With PBE0-D3(BJ)/SMD//B3LYP-D4, we obtain for the aqueous cleavage of the Si-F bond of SiH(SiH3)2-F (a cluster model of silicon after a halogen's etch) by water (3 further explicit waters, in pure water, associative path) (remark: this method missed its lab check; the change with temperature is unreliable) a log10 of the reaction rate per bond in 1/s from the Eyring equation for pure water at 80 °C of 2.0 and a log10 of the reaction rate per bond in 1/s from the Eyring equation for pure water at 160 °C of 2.4.

With DFT-PBEsol, we obtain for interstitial Al in C (space group Fd-3m) (charge -1) (remark: from a small supercell, whose images affect the defect strongly) a smallest eigenvalue of the on-site force-constant matrix of Al of 24.7 eV/Å², an Al self-force constant in the principal direction of intermediate stiffness of 35.1 eV/Å² and a largest eigenvalue of the on-site force-constant matrix of Al of 40.5 eV/Å².

With ωB97M-V//ωB97X-D3(BJ), we obtain for the gas-phase dissociation SiCpCl⁺ → SiCp⁺ + Cl (remark: not checked against measurements) a 0 K dissociation energy of 1.29 eV.

Calculations on oxygen vacancy in amorphous In–Ga–Zn–O (In:Ga:Zn = 10:1:1) (177-atom supercell, sample 5, EF at the CBM, referenced to ½O2) with DFT-HSE06 (remark: a learned potential made the glass; not checked against measurements) yield an E_f + Em (lowest formation energy, long-range migration barrier), q = +2 of 2.35 eV.

Calculations on an ordered monolayer of the phosphonic acid C11H25O3P (R-PO(OH)2 → RPO3H* + ½ H2, R = undecyl) on (0001) face of bare ruthenium with optB88-vdW on rev-vdW-DF2 geometries (remark: this kind of calculation missed its lab check) yield a most stable coverage by energy per molecule (among 3.17, 3.97 and 4.54) of 4.54 molecules/nm².

Calculations on a Si dangling bond (backed by three Si, a model of the Pb1 centre) near the interface of SiO2 on Si(001) (0.6 Å into the Si from interface 2, total charge 0, reaction: Si-H + HF → Si-F + H2) with r2SCAN+rVV10 (remark: one path at one site in one model; the products have a lower arrangement; not checked against measurements) yield a relative energy of the final state (zero = neutral passivated site alone + HF gas) of -0.72 eV.

Calculations on an O atom (bonded to 3 Ga and 1 Zn; 2.92 Å from the defect) at an O vacancy (charge 0; the missing O was bonded to 1 In and 2 Ga; nearest metals Ga at 1.3 Å, Ga at 1.7 Å, In at 2.5 Å, Ga at 3.1 Å and Ga at 3.4 Å) in a-InGaZnO (In:Ga:Zn = 1:4:1) with DFT-r2SCAN (remark: such values missed their lab check; a learned potential made the glass) yield an oxygen-17 quadrupolar coupling C_Q of 2.59 MHz and a η (EFG) of 0.80.

With rev-vdW-DF2//r2SCAN+rVV10, we obtain for the etch step (*O)3Si(OH) + HF(g) + H2O(g) → (*O)2SiF(OH) + *OH + H2O(g) (HF breaking the Si-O back bond, with H2O as the proton's relay) on α-cristobalite SiO2(101) with a single-silanol density of 4.9 × 10^14 cm⁻² (1.63 nm² surface cell) (remark: r2SCAN+rVV10 missed its lab check on barriers; a better way to the gas may need less) a maximum energy climb along the path through desorption, from any state to a later one of 1.38 eV.

With HSE06 on r2SCAN geometries, we obtain for an O atom (bonded to 2 Ga and 1 Zn; 3.79 Å from the defect) at an O vacancy (charge 0; the missing O was bonded to 1 In, 1 Ga and 1 Zn; nearest metals Ga at 1.7 Å, In at 1.8 Å, Zn at 2.5 Å, Zn at 3.3 Å and Zn at 3.5 Å) in a-InGaZnO (In:Ga:Zn = 1:3:6) (remark: such values missed their lab check; a learned potential made the glass) an oxygen-17 quadrupolar coupling C_Q of 5.44 MHz.

Calculations on hexagonal Y3Ni7B2 (space group P63/mmc, hexagonal) (at the r2SCAN equilibrium geometry) with r2SCAN+SOC + Boltzmann transport with a constant mean free path (remark: the same calculation in r2SCAN missed its lab check) yield an apparent Hall density at T = 295 K based on the magnitude of the average RH of 1.21 ×10²² cm⁻³ and a μH/λ at 295 K (mean free path λ in nm) of 2.59 cm2/V·s.

Calculations on the gas-phase reaction VF4 → VF3 + F with a collision-limit estimate on PBE0-D3(BJ) (remark: not checked against measurements) yield a log10 k∞ (s⁻¹), upper bound, 200 °C of -31.3, a log10 k∞ (s⁻¹), upper bound, 300 °C of -22.8 and a log10 k∞ (s⁻¹), upper bound, 400 °C of -16.9.

With DFT-PBEsol, we obtain for zinc blende AlN with Zn on 25% of the cation sites and W on 8.33% of the cation sites (stress-free, one quasi-random Al32Zn12W4N48 cell) (remark: not checked against measurements) an energy relative to the wurtzite phase of -34.3 meV per formula unit.

Calculations on calcium- and titanium-codoped wurtzite AlN, with 4.17% and 4.17% of cation sites occupied, respectively (zero pressure, one Al44Ca2Ti2N48 SQS) with DFT (LDA) (remark: the same calculation in r2SCAN+rVV10 missed its lab check) yield an electromechanical coupling coefficient k_t² of 9.5 %.

With r2SCAN+rVV10, we obtain for the reaction MoO2Cl2 → MoO2Cl* + Cl* at a full inhibitor layer of pivalic acid (bound by tBuCOOH → C5H9O* + O* + ½ H2; 2.6 per nm²) on bare molybdenum(110) (1.54 nm² supercell) (remark: not checked against measurements) an energy of the adsorbed products relative to the separated reactants of -1.41 eV.

Calculations on Zr-substituted rutile TiO2 (2 Zr_Ti per 8-f.u. cell) (disorder modeled by one unstressed quasirandom cell, P1 space group, ideal rutile frame with b ≥ a) with r2SCAN+rVV10 (remark: not checked against measurements; undoped rutile TiO2 comes out much too soft; includes local shifts around the defects) yield a mean polar off-centring of titanium along the a axis of 0.029 Å, an average Ti polar off-centering along b of 0.071 Å and a mean polar displacement Δ_Ti along c of 0.012 Å.

With PBEsol on r2SCAN geometries, we obtain for molybdenum in place of an niobium atom in amorphous NbN (site-averaged) (remark: not checked against measurements; a learned potential made the glass; sites were chosen for an easy hop of the host's atom) an E_bind to an adjacent Nb vacancy (> 0 for attraction) of -0.13 eV.

Calculations on the second TS of F⁻-induced Ge–Si bond scission in aqueous Ge(GeH3)(SiH3)(OH)-SiH3 (a molecular model of SiGe) (3 further explicit waters, etchant at 1 mol/L, direct path with no adduct; at this point: H transfer) with B3LYP-D4/C-PCM yield a d(Ge–Si) for the bond to the leaving group of 4.095 Å and an absolute value of the imaginary frequency of 1113 cm-1.

Calculations on the gas-phase reaction SiCl(CH3)3 + Si(OOH)(OSiH3)3 → Si(CH3)3(OOSi(OSiH3)3) + HCl (second reactant: a molecular model of a hydroperoxide; surface modeled: silica) with PBE0-D3(BJ)//ωB97X-D3(BJ) (remark: not checked against measurements) yield an enthalpy of reaction at 298 K of 0.5 kJ/mol.

With HISS, we obtain for an N vacancy near the interface of Si4O5N2 on Si(001) (3.4 Å into the amorphous Si4O5N2 from interface 1, at a site bonded to 3 Si) (remark: one site in one model; the defect moves or rebonds away from this site; includes a wider rearrangement of the stack; the same calculation in HSE06 missed its lab check) a +1/0 CTL with respect to the VBM of Si of 1.27 eV.

With RPBE + transition-state theory with r2SCAN vibrations, we obtain for the Si adatom on Si-terminated MnP-type IrSi(011) (ideal cut, lowest-energy termination) (remark: the same calculation in r2SCAN missed its lab check on pure metals' adatoms; the perfect crystal would probably distort at 0 K; the crystal distorts easily, so it may depend on the cell) a log10 D_defect (cm²/s) at 300 °C, ∥ [100] of -13.7.

With DFT-HSE06, we obtain for a regular C-C bond near the interface of SiO2 on the polar faces of 4H-SiC (model 4) (1.1 Å into the 4H-SiC from interface 1, the Si face, (0001), of 4H-SiC against SiO2, at a site bonded to 1 C + 3 Si) (remark: one site in one model) a total spin moment in charge state -2 of 0.00 μB and a d(C–C), shortest across the vacancy in the -2 charge state of 1.59 Å.

With r2SCAN+rVV10, we obtain for CoCp2 adsorbed on bare monoclinic ZrO2(-111) (non-dissociative adsorption, θ = 0.75 nm⁻²) a deformation energy of the surface of 0.14 eV, an adsorbate deformation energy of 0.03 eV, an interaction term of the adsorption energy, with adsorbate and surface in their deformed geometries of -1.25 eV and a nonlocal dispersion contribution to the adsorption energy of -0.51 eV.

Calculations on H⁻ production by DEA to gas-phase SnH(CF3) with Sn(CF3) as the neutral fragment with B2GP-PLYP-D3(BJ)//ωB97X-D3(BJ) (remark: not checked against measurements) yield a thermochemical reaction threshold ΔE(0 K) of 1.99 eV.

Calculations on CH3C(CH)CH2* + O* -> CH3C(CH)CH* + OH* on W (110) with rev-vdW-DF2 (remark: not checked against measurements) yield a reaction energy with each species adsorbed separately of 0.75 eV.

Calculations on aqueous [Mn(NH3)(OH)(H2O)4]⁺ (octahedral, sextet) with ωB97M-V/SMD//B3LYP-D4 with no outer waters yield a HOMO energy of -8.497 eV, a LUMO eigenvalue (state may have diffuse character) of 0.451 eV, a Gibbs energy of solvation in a continuum solvent of -350.1 kJ/mol and a dipole moment about the center of mass of 9.05 D.

Calculations on the reaction Ga(CH3)2* → GaCH3* + CH3* (decomposition of an adsorbed fragment; the group's CH3 moves to a surface Ga atom that is bonded to its site, and its Ga atom bonds to a surface As atom that is two bonds from its site) at two bonded surface atoms (Ga-CH3 and As-Ga(CH3)2) on otherwise clean GaAs(110) surface (1.35 nm² surface cell) with r2SCAN+rVV10 yield a zero-point energy difference between transition state and initial state of -0.02 eV and a ZPE(final state) − ZPE(initial state) of 0.00 eV.

Calculations on a freestanding GaN thin film with (11-20) orientation and 10 cation layers derived from the wurtzite structure (P63mc) (clean slab with optimized in-plane lattice vectors, areas as cleaved) with r2SCAN+rVV10 (remark: not checked against measurements; the k-mesh can miss a band edge) yield a χ (bulk CBM, two-surface average) of 3.80 eV.

Calculations on an SnS-type monolayer of SnS (at -4% biaxial strain, uniform polarization reversal at fixed lattice) with HSE06 on r2SCAN+rVV10 geometries (remark: not checked against measurements; not at this method's own saddle) yield a barrier to polarisation reversal of 36.60 meV per 4-atom cell.

With LAK on r2SCAN geometries, we obtain for Si3Ge (P-4m2) with P on 1.56% of the Ge sites (1.9×10²⁰ cm⁻³) (ordered alloy, periodic array of neutral dopants, at the undoped r2SCAN lattice, no spin-orbit coupling) (remark: not checked against measurements) a dopant scattering strength for electrons 0.20 eV from the band edge at scattering vector 0.40 Å⁻¹, as rms matrix element times cell volume of 41 eV Å³.

With DD-RSH-CAM, we obtain for the point defect Ta_{i} in 2H-AlN (remark: the guest may have taken a host atom's site) a shortest Ta–N separation, defect charge +4 of 1.96 Å.

With r2SCAN+rVV10, we obtain for a free-standing (110) film of 8 cation layers cut from polar orthorhombic (Pca21) HfO2 (polar axis c, with 1 H2O taken up on each face per 36 Å² cell) (remark: the same calculation in HSE06 missed its lab check; sensitive to the arrangement of H; the k-mesh can miss a band edge) an IP (bulk VBM, average of both sides) of 6.51 eV.

Calculations on near-interfacial V_O defect with one N atom added, a-Al2O3 on a-In3GaZn2O8 (6.7 Å deep in a-In3GaZn2O8, measured from interface 2) with DFT-HSE06 (remark: one site in one model) yield a total spin moment in charge state 0 of 1 μB, a N–In bond length, the shortest bond of the N atom, in charge state 0 of 2.121 Å, an intrinsic atomic orbital (IAO) partial charge of N in charge state 0 of -0.75 e and a peak single-atom spin from Hirshfeld population analysis, on N, in the 0 charge state of 0.56 μB.